[Ce(C$_{6}$H$_{5}$O$_{7}$)(OH)(H$_{2}$O)$_{4}$]⁰(aq), square antiprismatic, singlet, ligand bound by 1 alcohol O and 2 carboxyl O, protonated at carboxyl O; ligand, in any protonation state: citrate / ωB97M-V/SMD//B3LYP-D4 with no outer waters / IAO partial charge of Ce 1.33 e / q$_{IAO}$(cit) -1.74 e / mean IAO fragment charge per aquo ligand 0.18 e / IAO partial charge of the OH ligand -0.29 e / max q$_{IAO}$(H) 0.431 e
aqueous-phase [Ce(C$_{4}$H$_{5}$NO$_{4}$)(H$_{2}$O)$_{6}$]+, tricapped trigonal prismatic, doublet, ligand bound by 1 amine N and 2 carboxyl O; ligand, in any protonation state: iminodiacetate / ωB97M-V/SMD//B3LYP-D4 with no outer waters (remark: a structure keeps a stray imaginary mode) / IAO partial charge of Ce 1.38 e / intrinsic atomic orbital charge on the iminodiacetate ligand -1.28 e / mean IAO fragment charge per aquo ligand 0.15 e / max q$_{IAO}$(H) 0.425 e / Ce spin population 1.01